Task: estimate the PBEsol (partly with r2SCAN force constants) + T-matrix and Boltzmann transport result for C-site Re in 4H-silicon carbide (No. 186) (4H phase, quasicubic C site, +1 charge state, spin moment 2 μ_B, Re displaced from the lattice site, without scattering by free carriers, defect density 1e20 cm⁻³) (remark: the same calculation in r2SCAN missed its lab check on dopants that give free carriers; the defect's scattering is probably a little low; leaves out scattering by the defect's spin or reorientation; from a small supercell, whose images affect the defect strongly).
Answer: average rate of phonon scattering by defects at 2 THz 7.4 ns⁻¹, average rate of phonon scattering by defects at 3 THz 330 ns⁻¹, average rate of phonon scattering by defects at 4 THz 420 ns⁻¹, average rate of phonon scattering by defects at 6 THz 84 ns⁻¹, average rate of phonon scattering by defects at 8 THz 170 ns⁻¹ and average rate of phonon scattering by defects at 12 THz 160 ns⁻¹

Q: What does r2SCAN+rVV10 give for antipolar orthorhombic (Pbca) HfO2 with La on 6.25% of the cation sites and compensating vacancies on 1.56% of the O sites (clamped to the polar phase's (111) plane at -3% biaxial strain, in its own lowest orientation, one quasi-random Hf30La2O63 cell)?
A: The volume per cation is 32.39 Å3 and the σ_∥ (mean in-plane stress, tensile positive) is -13.3 GPa.

Q: What does rev-vdW-DF2 give for the band of the Ir-H stretch of IrH bonded to 9 Ir (one mode per cell) at the reacting site before the step Cl* + H* → HCl (earlier: HCl dissociates at a bond to H) on bare Ir(111) surface (1.0 nm² surface cell)?
A: The average length of the stretching bonds is 1.607 Å.

Task: estimate the r2SCAN result for Mg substituting for Al at the Σ3 (111)[1-10] symmetric tilt grain boundary in CsCl-type IrAl (most stable site, one solute atom per 0.62 nm²).
Answer: closest Mg-Ir separation at the solute atom 2.81 Å, closest Mg-Al separation at the solute atom 3.12 Å, atoms-in-molecules (AIM) charge of the Mg solute atom 1.64 e and magnesium solute atomic volume from Voronoi analysis 17.8 Å3

Task: estimate the r2SCAN on HSE06 geometries result for the Mg–Be complex (Mg_Ga–Be_Ga) in monoclinic gallia (charge -1, spin 1/2, on the Ga site with 4 O at a mean 1.84 Å and the Ga site with 6 O at a mean 2.00 Å, about C1 symmetry, nucleus: Ga with 4 O at 1.83 to 1.86 Å, 3.36 Å from the atom with the most spin) (remark: the isotropic part lacks core polarization; in a test radical the isotropic part was over 25% off the all-electron value).
Answer: ⁶⁹Ga isotropic hyperfine coupling -14.9 MHz and b(⁶⁹Ga) (axial hf term, A∥ = a + 2b) 0.56 MHz

Task: estimate the harmonic transition-state theory on optB88-vdW//rev-vdW-DF2 result for the reaction HfI2* + H* → HfI* + HI* on Hf/N-terminated HfN(100) (remark: the same calculation in rev-vdW-DF2 missed its lab check on barriers; freeing the products takes more than this barrier; a reactant or product has no intact minimum).
Answer: log10 of the forward rate constant in s⁻¹ at 200 °C, per site at unit coverages -19.2, log10 of the forward rate constant in s⁻¹ at 300 °C, per site at unit coverages -13.5 and log10 of the forward rate constant in s⁻¹ at 400 °C, per site at unit coverages -9.5

Task: estimate the HSE06 on r2SCAN geometries result for the Al vacancy at the As core of the 30° Shockley partial in AlAs (F-43m) (Burgers vector 1/6⟨112⟩, line along ⟨110⟩, glide plane (111), core structure: glide set, with its core atoms paired along the line, one defect per 16.1 Å of line) (remark: not checked against measurements).
Answer: most stable charge state at the dislocation core with the Fermi level at mid-gap -2 e, lowest-formation-energy charge state in the bulk crystal, E_F at midgap -2 e, ε(+3/+1) − E_VBM in the bulk 0.50 eV, ε(+1/-1) − E_VBM in the bulk 0.79 eV, ε(-1/-2) − E_VBM in the bulk 1.03 eV and ε(-2/-3) − E_VBM in the bulk 1.37 eV

Task: estimate the HSE06 ΔSCF on r2SCAN geometries result for the H–P complex (H_i–P_In) in zinc-blende indium(III) phosphide (No. 216) (charge +1, atom: P with 3 P at 2.26 Å, part of the defect) (remark: such values missed their lab check, which had only other elements; one k-point can split like atoms by about 0.3 eV).
Answer: P 2p core-level shift (CLS) referenced to the ideal bulk crystal 2.12 eV

Q: What does HSE06 give for P occupying a lattice site of Si with additional H near the interface between a film of HfO2 and its Si(001) substrate (d = 3.1 Å into Si, interface 1: upper Si(001)/HfO2) (remark: one site in one model; its depth differs with its charge)?
A: The net spin polarization N↑ − N↓ in charge state +1 is 1 μB and the highest Hirshfeld atomic spin density, on Si, q = +1 is 0.42 μB.

Q: What does r2SCAN + one-dimensional multiphonon theory with HSE06 coupling give for O-site N in anatase titania (net magnetization 1 μB (q = +2), 0 μB (q = +1), metastable geometry for q = +1) (remark: one charge is never the lowest (negative U); it has rearranged away from the named sites; a lower electronic state was found; one vibration describes it poorly; other routes probably dominate; depends on where the coupling is taken; such values missed their lab check badly, and real capture can be far faster)?
A: The electron capture cross section by direct multiphonon emission at 300 K for the defect in charge state +2 is 4.3e-18 cm².

Q: What does PBE0-D3(BJ)/SMD//B3LYP-D4 give for the aqueous cleavage of the Si-O bond of Si(C(CH3)3)(CH3)2-OSiH3 (a cluster model of a silylated oxide or low-k film) by water (helped by H3PO4) (3 further explicit waters, etchant at 1 mol/L, direct path with no adduct) (remark: this method missed its lab check; the change with temperature is unreliable)?
A: The log10 of the reaction rate per bond in 1/s from the Eyring equation at 80 °C with 1 M etchant is -7.5 and the log10 of the reaction rate per bond in 1/s from the Eyring equation at 160 °C with 1 M etchant is -5.6.

Q: What does rev-vdW-DF2//r2SCAN+rVV10 give for the reaction N-H* + AlH3(NMe3) → N-AlH2(NMe3)* + H2 (first ligand exchange) on AlN(10-10) terminated by Al–NH2 and N–H groups (one per surface Al and N, respectively) (cell area 0.93 nm²) (remark: r2SCAN+rVV10 missed its lab check on barriers; a higher saddle may lie on the way; a lower path may exist)?
A: The intrinsic activation energy (adsorbed state to transition state) is 1.00 eV and the transition-state energy relative to the separated reactants is 0.11 eV.